Relaxed structures from a DFT study of interstitial H near the interface of SiO2 on the polar faces of GaN

They can include metastable forms and reference structures, such as a clean host or a free molecule. Learned potentials proposed many of the starting structures, and made any amorphous part.

A periodic cell (Ga79H7N75O73Si33, charge -1), relaxed in r2SCAN:
267
Lattice="11.4786 0 0 -0.4415 11.4701 0 0.483 -0.349 25.1699" pbc="T T T"
N 2.279 8.85 0.416
N 8.435 7.206 0.5
N 4.567 11.111 0.585
N 9.354 4.183 0.679
N 6.226 4.88 0.728
N 3.2 5.733 0.692
N 0.093 6.48 0.69
N 5.389 8.007 0.667
N 1.859 0.46 0.826
N 0.983 3.467 0.826
N 10.682 9.56 0.804
N 7.691 10.352 0.823
N 10.286 1.19 0.889
N 7.169 1.923 0.879
N 4.082 2.72 0.947
Ga 1.855 7.058 1.248
Ga 10.228 7.732 1.243
Ga 4.048 9.343 1.204
Ga 3.689 0.88 1.336
Ga 11.096 4.738 1.345
Ga 7.989 5.432 1.26
Ga 7.171 8.546 1.318
Ga 1 10.087 1.302
Ga 6.73 0.111 1.375
Ga 8.947 2.431 1.424
Ga 2.735 3.995 1.418
Ga 4.972 6.199 1.36
Ga 0.536 1.703 1.487
Ga 5.852 3.183 1.51
Ga 9.426 10.886 1.475
N 8.025 5.484 3.242
N 1.867 7.03 3.226
N 10.218 7.76 3.224
N 4.061 9.303 3.196
N 6.719 0.109 3.327
N 3.645 0.878 3.308
N 2.734 3.966 3.345
N 11.114 4.712 3.297
N 4.955 6.242 3.296
N 7.157 8.524 3.263
N 0.989 10.055 3.258
N 0.55 1.667 3.401
N 8.915 2.427 3.37
N 5.834 3.18 3.419
N 9.383 10.832 3.393
Ga 3.184 5.754 3.941
Ga 0.087 6.509 3.894
Ga 8.474 7.248 3.929
Ga 5.381 8.035 3.915
Ga 2.317 8.798 3.912
Ga 10.706 9.525 3.929
Ga 4.509 11.065 3.946
Ga 1.879 0.363 3.95
Ga 10.252 1.156 4.008
Ga 7.154 1.889 4.003
Ga 4.05 2.666 3.99
Ga 0.969 3.464 3.985
Ga 9.343 4.228 3.952
Ga 6.282 4.982 3.977
Ga 7.601 10.303 3.962
N 1.855 0.353 5.893
N 10.242 1.137 5.943
N 7.131 1.893 5.933
N 4.039 2.667 5.929
N 0.966 3.443 5.908
N 9.337 4.223 5.895
N 6.267 4.975 5.919
N 3.196 5.731 5.882
N 0.091 6.497 5.86
N 8.468 7.252 5.885
N 5.39 8.024 5.879
N 2.319 8.795 5.864
N 10.702 9.527 5.872
N 7.595 10.298 5.91
N 4.506 11.063 5.898
Ga 3.613 0.867 6.546
Ga 0.551 1.649 6.541
Ga 8.9 2.43 6.525
Ga 11.114 4.705 6.526
Ga 1.874 7.006 6.496
Ga 10.233 7.764 6.531
Ga 0.976 10.043 6.543
Ga 9.376 10.792 6.535
Ga 6.712 0.102 6.563
Ga 5.81 3.189 6.566
Ga 2.72 3.96 6.565
Ga 8.018 5.483 6.587
Ga 4.948 6.247 6.571
Ga 7.151 8.522 6.566
Ga 4.076 9.287 6.564
N 8.881 2.428 8.443
N 1.898 6.995 8.417
N 6.714 0.102 8.507
N 3.592 0.86 8.476
N 0.55 1.64 8.476
N 5.789 3.192 8.507
N 2.691 3.959 8.502
N 11.105 4.679 8.463
N 7.997 5.476 8.542
N 4.953 6.241 8.528
N 10.223 7.756 8.481
N 7.159 8.522 8.526
N 4.089 9.282 8.526
N 0.968 10.023 8.492
N 9.392 10.772 8.478
Ga 10.223 1.14 8.999
Ga 0.127 6.481 8.996
Ga 7.126 1.912 9.118
Ga 4 2.657 9.127
Ga 9.335 4.189 9.13
Ga 2.297 8.754 9.121
Ga 4.487 11.106 9.142
Ga 1.838 0.337 9.17
Ga 0.941 3.413 9.181
Ga 6.23 4.951 9.24
Ga 3.183 5.724 9.184
Ga 8.471 7.248 9.202
Ga 5.42 7.998 9.207
Ga 10.71 9.504 9.199
Ga 7.626 10.312 9.165
N 10.168 1.148 10.871
N 0.197 6.478 10.859
N 7.104 1.924 11.041
N 3.941 2.648 11.011
N 1.779 0.304 11.1
N 9.323 4.182 11.068
N 3.203 5.709 11.105
N 2.335 8.746 11.059
N 7.686 10.343 11.105
N 4.464 11.125 11.101
N 0.866 3.378 11.195
N 6.2 4.938 11.233
N 8.473 7.238 11.179
N 5.449 8.025 11.226
N 10.742 9.437 11.246
Ga 4.082 9.319 11.472
Ga 8.879 2.382 11.649
Ga 11.082 4.796 11.601
Ga 6.716 0.149 11.685
Ga 0.395 1.506 11.654
Ga 5.703 3.098 11.719
Ga 10.318 7.553 11.662
Ga 9.493 10.874 11.661
Ga 2.698 3.922 11.811
Ga 7.989 5.42 11.795
Ga 1.873 6.957 11.778
Ga 3.553 0.939 11.893
Ga 7.237 8.601 11.89
Ga 1.066 10.005 11.881
Ga 4.892 6.234 11.951
O 10.635 6.016 13.058
O 10.961 0.326 13.161
O 5.254 2.304 13.293
H 2.638 3.942 13.337
H 1.684 6.922 13.292
O 6.654 -0.166 13.434
H 3.139 0.849 13.364
O 8.98 2.043 13.431
O 8.191 5.332 13.594
O 1.566 9.749 13.618
O 7.441 8.954 13.681
O 4.833 6.381 13.781
Si 9.853 0.961 14.239
Si 9.62 5.593 14.268
Si 7.104 10.38 14.393
O 8.523 11.158 14.742
Si 5.103 2.553 14.86
O 3.236 8.098 14.939
Si 2.449 9.515 14.934
O 10.174 4.291 15.034
O 3.601 10.654 15.031
O 6.118 3.805 15.08
Si 3.989 6.68 15.126
O 2.843 5.527 15.324
O 9.674 6.867 15.282
O 3.608 2.975 15.352
O 10.625 1.709 15.456
O 1.045 3.517 15.725
O 6.164 10.283 15.726
O 5.509 1.261 15.756
Si 2.562 4.054 15.934
Si 10.953 3.222 15.959
Si 4.808 11.145 15.989
O 7.472 5.897 16.156
Si 6.878 4.381 16.346
O 1.548 9.576 16.273
O 4.86 6.753 16.547
Si 8.618 7.018 16.483
O 8.261 8.595 16.676
O 8.001 3.322 16.806
O 10.543 9.97 16.898
O 10.452 3.348 17.521
O 2.724 4.185 17.523
O 5.774 4.493 17.533
Si 0.546 9.643 17.504
Si 9.065 9.731 17.522
O 4.342 10.872 17.52
O 8.157 11.056 17.739
Si 5.351 6.011 17.928
O 9.223 6.581 17.923
Si 8.932 3.252 18.131
O 0.545 8.222 18.312
O 1.006 10.835 18.527
O 6.683 6.556 18.745
O 8.669 1.887 18.948
Si 2.82 4.942 18.924
Si 4.952 -0.113 19.047
O 4.115 5.928 18.966
O 9.407 9.248 19.04
Si 8.077 0.388 19.068
O 8.476 4.458 19.133
Si 8.219 6.066 19.095
O 6.486 0.36 19.228
O 1.516 5.863 19.201
O 4.048 1.217 19.289
Si 1.036 7.356 19.595
Si 1.262 -0.073 20.043
O 2.977 3.731 19.969
O 4.089 10.102 20.019
O 1.683 1.479 20.241
O 2.301 8.129 20.235
Si 3.169 2.164 20.277
Si 9.501 10.152 20.387
O 8.213 11.121 20.403
O 8.655 6.704 20.505
O 10.763 11.157 20.462
O 11.295 7.163 20.669
Si 2.92 9.446 20.946
O 1.755 10.564 21.064
Si 9.846 7.416 21.334
O 9.596 9.008 21.512
O 3.966 2.223 21.679
O 5.343 0.041 22.322
O 3.259 8.971 22.473
Si 4.823 1.475 22.803
O 9.712 6.782 22.851
O 5.734 8.951 23.386
O 4.914 4.47 23.482
O 11.056 4.571 23.52
O 2.316 5.034 23.534
O 1.135 7.633 23.468
O 6.036 2.232 23.581
O 9.755 2.223 23.593
O 8.354 4.416 23.603
O 6.975 6.56 23.632
O 1.099 1.184 23.705
O 7.768 -0.25 23.783
O 4.269 6.904 23.773
O 8.31 8.635 23.8
Si 2.282 8.703 23.762
Ga 5.581 10.689 23.769
O 9.891 10.654 23.813
O 3.677 1.017 23.929
Ga 0.748 5.891 23.902
Si 8.529 7.052 23.93
O 1.601 10.189 23.856
Si 9.776 3.762 24.026
Ga 6.595 4.004 23.955
Ga 10.835 0.893 24.09
Si 3.765 5.377 24.066
Si 5.729 7.55 24.066
Si 2.285 0.269 24.236
Si 8.424 10.167 24.226
H 7.619 1.541 25.023
H 1.474 3.063 24.972
H 11.111 9.33 24.958
H 4.651 2.397 25.103

A periodic cell (Ga79H7N75O73Si33, charge -1), relaxed in r2SCAN:
267
Lattice="11.4786 0 0 -0.4415 11.4701 0 0.483 -0.349 25.1699" pbc="T T T"
N 2.239 8.85 0.394
N 8.406 7.207 0.474
N 4.526 11.104 0.581
N 9.309 4.182 0.672
N 6.188 4.877 0.719
N 3.157 5.731 0.681
N 0.051 6.481 0.676
N 5.356 7.997 0.652
N 1.81 0.453 0.807
N 0.937 3.466 0.82
N 10.642 9.562 0.788
N 7.649 10.337 0.793
N 10.24 1.192 0.882
N 7.123 1.917 0.874
N 4.035 2.724 0.952
Ga 7.947 5.437 1.245
Ga 1.812 7.06 1.232
Ga 10.187 7.735 1.229
Ga 4.006 9.333 1.189
Ga 3.64 0.879 1.323
Ga 11.05 4.739 1.336
Ga 4.928 6.194 1.349
Ga 7.134 8.537 1.3
Ga 0.957 10.084 1.291
Ga 6.692 0.103 1.366
Ga 8.898 2.431 1.415
Ga 2.685 3.998 1.419
Ga 0.491 1.7 1.477
Ga 5.808 3.181 1.506
Ga 9.378 10.885 1.458
N 7.963 5.488 3.23
N 1.806 7.036 3.211
N 10.155 7.767 3.209
N 7.094 8.527 3.246
N 3.997 9.305 3.182
N 0.925 10.063 3.246
N 6.657 0.112 3.318
N 3.581 0.882 3.298
N 2.671 3.972 3.346
N 11.051 4.716 3.29
N 4.892 6.245 3.283
N 0.489 1.671 3.391
N 8.854 2.431 3.359
N 5.775 3.184 3.416
N 9.316 10.838 3.377
Ga 1.814 0.369 3.948
Ga 9.277 4.23 3.945
Ga 3.121 5.764 3.933
Ga 0.025 6.516 3.879
Ga 8.408 7.253 3.914
Ga 5.315 8.038 3.901
Ga 2.25 8.805 3.901
Ga 10.64 9.533 3.917
Ga 4.443 11.068 3.933
Ga 10.189 1.162 3.996
Ga 7.095 1.893 3.996
Ga 3.987 2.669 3.982
Ga 0.903 3.466 3.98
Ga 6.216 4.99 3.969
Ga 7.536 10.303 3.952
N 0.011 6.512 5.841
N 1.774 0.37 5.894
N 10.165 1.149 5.931
N 7.062 1.905 5.928
N 3.965 2.676 5.926
N 0.885 3.448 5.907
N 9.254 4.224 5.89
N 6.181 4.991 5.911
N 3.117 5.751 5.874
N 8.379 7.26 5.868
N 5.299 8.032 5.863
N 2.228 8.81 5.851
N 10.617 9.543 5.859
N 7.508 10.303 5.9
N 4.42 11.072 5.886
Ga 6.623 0.115 6.545
Ga 3.533 0.876 6.544
Ga 8.831 2.429 6.54
Ga 2.642 3.979 6.542
Ga 11.031 4.723 6.505
Ga 1.789 7.025 6.49
Ga 10.144 7.775 6.507
Ga 0.887 10.058 6.54
Ga 9.287 10.811 6.52
Ga 0.462 1.656 6.554
Ga 5.74 3.203 6.55
Ga 7.934 5.491 6.572
Ga 4.865 6.264 6.583
Ga 7.052 8.523 6.557
Ga 3.984 9.292 6.554
N 11.01 4.707 8.435
N 1.797 7.025 8.409
N 10.107 7.77 8.448
N 6.602 0.125 8.487
N 3.505 0.878 8.489
N 0.443 1.652 8.502
N 8.807 2.422 8.47
N 5.714 3.213 8.494
N 2.607 3.988 8.476
N 7.898 5.48 8.523
N 4.856 6.265 8.548
N 7.024 8.517 8.515
N 3.965 9.29 8.505
N 0.846 10.059 8.488
N 9.269 10.8 8.456
Ga 0.023 6.514 8.973
Ga 10.129 1.125 9.076
Ga 7.034 1.926 9.118
Ga 3.925 2.702 9.071
Ga 0.851 3.454 9.143
Ga 9.246 4.208 9.11
Ga 2.176 8.791 9.149
Ga 7.5 10.31 9.103
Ga 4.394 11.073 9.127
Ga 1.74 0.354 9.168
Ga 6.139 4.971 9.247
Ga 3.078 5.757 9.182
Ga 8.355 7.254 9.176
Ga 10.571 9.526 9.166
Ga 5.268 8.042 9.267
N 0.072 6.525 10.837
N 10.101 1.093 10.991
N 3.87 2.719 10.977
N 9.234 4.2 11.037
N 2.141 8.809 11.048
N 7.49 10.322 11.02
N 7.014 1.939 11.054
N 0.792 3.458 11.112
N 3.083 5.749 11.114
N 4.37 11.1 11.088
N 1.745 0.361 11.151
N 8.336 7.227 11.154
N 10.524 9.474 11.15
N 6.103 4.939 11.254
N 5.251 8.082 11.281
Ga 3.525 0.949 11.536
Ga 6.598 0.145 11.633
Ga 8.8 2.412 11.647
Ga 10.986 4.834 11.568
Ga 10.179 7.596 11.613
Ga 0.37 1.637 11.685
Ga 9.236 10.807 11.659
Ga 5.617 3.102 11.759
Ga 2.582 3.977 11.794
Ga 7.904 5.418 11.814
Ga 1.738 7.028 11.761
Ga 7.074 8.582 11.829
Ga 3.82 9.365 11.837
Ga 4.788 6.263 11.939
Ga 0.859 10.022 11.944
O 10.574 6.01 13.041
O 5.032 2.207 13.297
H 2.551 3.841 13.318
H 1.603 7.019 13.29
O 6.704 -0.105 13.4
O 11.502 1.265 13.424
O 8.989 2.285 13.445
O 2.969 9.797 13.446
H 0.416 9.971 13.415
O 8.161 5.303 13.611
O 7.511 8.999 13.578
O 4.83 6.353 13.772
O 8.912 11.2 13.859
Si 10.052 1.284 14.115
Si 7.364 10.498 14.164
Si 9.596 5.585 14.274
Si 5.099 2.447 14.895
Si 2.964 9.411 15.026
O 6.135 3.697 15.108
O 10.213 4.34 15.095
Si 4.043 6.495 15.169
O 3.164 7.836 15.219
O 2.946 5.296 15.297
O 9.651 6.883 15.264
O 3.601 2.761 15.449
O 10.345 1.751 15.647
O 4.244 10.2 15.566
O 6.866 10.614 15.705
O 5.635 1.205 15.771
O 1.036 3.383 15.777
Si 10.922 3.235 16.04
Si 2.566 3.884 15.974
O 1.644 9.735 15.97
O 7.563 5.778 16.208
Si 5.382 11.126 16.179
Si 6.935 4.264 16.381
O 4.997 6.59 16.521
Si 8.675 6.955 16.534
O 8.354 8.536 16.811
O 8.048 3.218 16.904
O 10.646 9.932 16.896
Si 0.733 9.644 17.314
O 2.746 4.105 17.548
O 10.508 3.452 17.61
O 5.85 4.387 17.587
Si 9.203 9.669 17.627
O 5.165 10.927 17.757
Si 5.462 5.923 17.94
O 9.323 6.483 17.945
O 8.305 10.992 17.958
O 0.789 8.21 18.133
Si 9.008 3.236 18.222
O 1.25 10.8 18.359
O 6.776 6.507 18.755
Si 2.917 4.914 18.912
O 4.2 5.913 18.938
O 8.902 1.869 19.063
Si 8.309 6.033 19.136
O 9.622 9.166 19.115
O 8.509 4.422 19.226
O 1.632 5.857 19.176
Si 5.329 -0.107 19.276
Si 8.329 0.379 19.3
O 4.31 1.164 19.344
Si 1.166 7.373 19.494
O 6.781 0.443 19.723
Si 1.509 -0.083 19.867
O 1.859 1.49 20.013
O 3.177 3.726 19.958
O 4.349 10.028 20.075
Si 3.34 2.147 20.223
O 2.403 8.171 20.168
O 11.044 11.098 20.343
Si 9.79 10.102 20.437
O 8.756 6.738 20.512
O 11.403 7.153 20.555
O 8.544 11.102 20.584
Si 3.081 9.438 20.923
O 2.014 10.648 20.945
Si 9.996 7.394 21.326
O 9.888 8.988 21.584
O 3.982 2.207 21.696
O 5.294 0.017 22.357
O 3.271 8.939 22.469
Si 4.812 1.464 22.835
O 9.772 6.756 22.845
O 1.111 7.632 23.441
O 5.74 8.938 23.379
O 4.879 4.434 23.489
O 11.047 4.537 23.525
O 2.288 5.042 23.516
O 6.033 2.211 23.602
O 9.707 2.218 23.586
O 8.329 4.421 23.587
O 6.982 6.562 23.606
O 1.063 1.19 23.692
O 8.338 8.632 23.732
Si 2.256 8.705 23.733
O 7.741 -0.258 23.764
O 4.271 6.879 23.752
O 1.593 10.201 23.797
Ga 5.56 10.666 23.786
O 9.869 10.663 23.808
O 3.643 1.04 23.947
Ga 0.715 5.888 23.892
Si 8.544 7.048 23.888
Si 9.745 3.756 24.019
Ga 6.572 3.995 23.951
Ga 10.799 0.902 24.084
Si 3.738 5.365 24.055
Si 5.724 7.532 24.05
Si 2.251 0.274 24.218
Si 8.402 10.159 24.194
H 11.067 9.334 24.941
H 7.567 1.539 25.018
H 1.429 3.065 24.967
H 4.594 2.412 25.109

A periodic cell (Ga79H7N75O73Si33, charge -1), relaxed in r2SCAN:
267
Lattice="11.4786 0 0 -0.4415 11.4701 0 0.483 -0.349 25.1699" pbc="T T T"
N 2.317 8.872 0.423
N 8.473 7.226 0.507
N 4.614 11.143 0.596
N 9.4 4.205 0.689
N 6.268 4.905 0.733
N 3.241 5.757 0.71
N 0.133 6.502 0.716
N 5.427 8.041 0.68
N 1.91 0.487 0.838
N 1.031 3.493 0.84
N 10.728 9.59 0.818
N 7.74 10.384 0.837
N 10.334 1.21 0.895
N 7.22 1.949 0.884
N 4.136 2.746 0.954
Ga 4.089 9.377 1.217
Ga 8.035 5.454 1.27
Ga 1.898 7.087 1.265
Ga 10.273 7.762 1.259
Ga 7.217 8.577 1.33
Ga 1.048 10.115 1.319
Ga 6.778 0.141 1.391
Ga 3.74 0.909 1.354
Ga 9 2.455 1.438
Ga 2.786 4.018 1.434
Ga 11.141 4.76 1.367
Ga 5.019 6.228 1.368
Ga 0.584 1.728 1.498
Ga 5.906 3.211 1.521
Ga 9.475 10.913 1.497
N 1.927 7.073 3.237
N 10.279 7.802 3.24
N 4.121 9.343 3.21
N 6.786 0.146 3.344
N 3.709 0.913 3.322
N 11.175 4.746 3.316
N 8.091 5.517 3.251
N 5.021 6.28 3.303
N 7.222 8.562 3.276
N 1.05 10.095 3.273
N 0.612 1.702 3.41
N 8.986 2.459 3.381
N 5.907 3.214 3.428
N 2.799 4.002 3.36
N 9.448 10.871 3.412
Ga 3.248 5.799 3.942
Ga 0.15 6.547 3.905
Ga 8.537 7.282 3.943
Ga 5.445 8.075 3.924
Ga 2.379 8.842 3.93
Ga 1.941 0.403 3.968
Ga 10.321 1.194 4.035
Ga 7.23 1.925 4.021
Ga 4.122 2.703 3.998
Ga 1.031 3.496 4
Ga 9.405 4.258 3.975
Ga 6.35 5.02 3.985
Ga 10.771 9.567 3.957
Ga 7.671 10.34 3.984
Ga 4.577 11.104 3.964
N 1.934 0.405 5.909
N 4.133 2.713 5.933
N 1.041 3.484 5.92
N 9.41 4.255 5.918
N 6.352 5.022 5.925
N 3.273 5.795 5.878
N 0.168 6.547 5.865
N 8.546 7.291 5.9
N 5.471 8.074 5.888
N 2.393 8.852 5.882
N 10.785 9.582 5.904
N 7.685 10.344 5.932
N 4.591 11.11 5.917
N 10.332 1.183 5.968
N 7.232 1.936 5.951
Ga 2.804 4.018 6.536
Ga 11.189 4.755 6.532
Ga 1.946 7.064 6.506
Ga 10.312 7.811 6.542
Ga 6.802 0.15 6.577
Ga 3.691 0.916 6.553
Ga 0.636 1.693 6.59
Ga 9 2.46 6.584
Ga 5.912 3.233 6.565
Ga 8.102 5.522 6.61
Ga 5.031 6.294 6.569
Ga 7.234 8.567 6.578
Ga 4.155 9.331 6.575
Ga 1.06 10.106 6.583
Ga 9.462 10.853 6.581
N 1.975 7.071 8.43
N 6.822 0.156 8.523
N 3.694 0.925 8.483
N 0.667 1.696 8.524
N 9.007 2.447 8.513
N 5.921 3.24 8.506
N 2.804 4.039 8.451
N 11.186 4.745 8.457
N 5.054 6.295 8.523
N 10.307 7.813 8.487
N 7.252 8.572 8.539
N 4.18 9.331 8.542
N 1.07 10.111 8.542
N 9.49 10.845 8.527
N 8.092 5.515 8.574
Ga 4.11 2.745 9.046
Ga 0.206 6.536 9.012
Ga 4.593 11.161 9.115
Ga 10.379 1.193 9.161
Ga 7.238 1.956 9.163
Ga 1.056 3.501 9.173
Ga 9.443 4.222 9.162
Ga 6.315 4.999 9.249
Ga 3.273 5.795 9.156
Ga 8.564 7.297 9.21
Ga 5.513 8.044 9.213
Ga 2.387 8.822 9.152
Ga 10.804 9.56 9.198
Ga 7.722 10.359 9.183
Ga 1.956 0.43 9.274
N 4.062 2.778 10.921
N 0.26 6.563 10.879
N 10.39 1.177 11.052
N 7.204 1.963 11.115
N 1.04 3.578 11.086
N 9.429 4.19 11.106
N 3.306 5.827 11.063
N 2.447 8.815 11.116
N 7.775 10.362 11.131
N 4.608 11.182 11.068
N 2.018 0.4 11.249
N 8.559 7.274 11.197
N 5.542 8.068 11.235
N 10.847 9.499 11.216
N 6.263 4.975 11.265
Ga 4.206 9.386 11.472
Ga 11.201 4.847 11.616
Ga 9.578 10.892 11.639
Ga 6.846 0.167 11.727
Ga 3.774 1.06 11.713
Ga 9.04 2.372 11.717
Ga 5.774 3.121 11.709
Ga 2.794 4.05 11.741
Ga 10.398 7.627 11.661
Ga 8.078 5.437 11.765
Ga 1.951 7.011 11.768
Ga 7.315 8.623 11.909
Ga 1.161 10.08 11.854
Ga 4.951 6.296 11.966
Ga 0.654 1.834 12.203
O 10.686 5.985 13.103
O 4.892 2 13.181
H 2.941 4.064 13.26
H 1.727 6.897 13.271
O 8.83 1.706 13.426
O 6.051 11.123 13.411
O 8.196 5.274 13.561
O 10.076 11.145 13.552
O 7.419 8.894 13.73
O 1.184 9.723 13.679
O 4.708 6.439 13.799
H 10.821 10.639 13.934
Si 9.625 5.512 14.246
Si 9.55 0.747 14.465
Si 6.872 10.234 14.466
Si 4.896 2.365 14.776
O 5.998 3.577 14.875
Si 2.181 9.463 14.927
O 3.314 10.639 14.919
O 10.069 4.145 14.978
O 2.981 8.054 14.97
Si 3.807 6.657 15.121
O 8.094 11.138 15.107
O 3.448 2.859 15.304
O 2.724 5.431 15.316
O 9.605 6.742 15.313
O 10.447 1.552 15.539
O 5.34 1.107 15.693
O 0.907 3.395 15.746
O 5.794 10.026 15.677
Si 10.815 3.096 15.946
Si 2.421 3.952 15.914
Si 4.531 11.011 15.937
O 7.297 5.787 16.024
Si 6.701 4.264 16.162
O 1.347 9.587 16.295
Si 8.459 6.873 16.43
O 4.665 6.745 16.548
O 8.09 8.447 16.648
O 7.815 3.235 16.715
O 10.337 9.892 16.86
O 5.542 4.401 17.293
O 10.261 3.261 17.489
O 2.601 4.045 17.502
Si 0.333 9.603 17.519
Si 8.861 9.607 17.49
O 4.042 10.797 17.465
O 7.89 10.877 17.725
Si 5.175 5.888 17.85
O 9.034 6.414 17.874
Si 8.728 3.135 18.058
O 0.393 8.172 18.296
O 0.759 10.802 18.543
O 6.514 6.378 18.685
O 8.456 1.75 18.836
Si 2.651 4.82 18.896
O 3.983 5.753 18.934
Si 4.71 -0.176 18.987
Si 7.845 0.265 19.018
O 9.257 9.164 19.008
O 6.252 0.268 19.149
O 8.269 4.305 19.098
O 1.36 5.779 19.107
Si 8.048 5.916 19.062
O 3.832 1.168 19.231
Si 0.897 7.267 19.548
O 2.726 3.63 19.974
O 3.862 10.063 19.983
Si 1.055 -0.178 20.092
O 2.193 7.983 20.196
Si 3.014 2.08 20.3
O 1.555 1.337 20.375
Si 9.299 10.074 20.358
O 7.988 11.017 20.359
O 8.521 6.572 20.457
O 10.539 11.105 20.481
O 11.155 7.091 20.62
Si 2.748 9.325 20.913
O 1.496 10.343 21.051
Si 9.7 7.327 21.278
O 9.399 8.912 21.461
O 3.937 2.18 21.624
O 5.338 0.04 22.323
O 3.203 8.893 22.415
Si 4.829 1.49 22.772
O 9.635 6.742 22.809
O 5.717 8.979 23.395
O 6.058 2.256 23.513
O 4.928 4.484 23.496
O 11.072 4.61 23.523
O 1.104 7.671 23.518
O 9.805 2.241 23.601
O 8.375 4.413 23.619
O 2.339 5.067 23.552
O 1.135 1.195 23.714
O 6.976 6.577 23.651
O 7.803 -0.237 23.782
O 4.286 6.927 23.794
O 8.321 8.649 23.832
Si 2.294 8.707 23.77
Ga 5.611 10.723 23.773
O 9.925 10.662 23.804
O 3.706 1.078 23.934
Ga 0.77 5.913 23.931
Si 8.529 7.063 23.945
O 1.689 10.223 23.854
Si 9.807 3.78 24.037
Ga 6.614 4.014 23.956
Ga 10.872 0.901 24.098
Si 3.789 5.399 24.087
Si 5.743 7.581 24.083
Si 8.46 10.185 24.239
Si 2.333 0.301 24.253
H 7.68 1.564 25.029
H 1.522 3.093 24.986
H 11.155 9.356 24.971
H 4.691 2.416 25.109
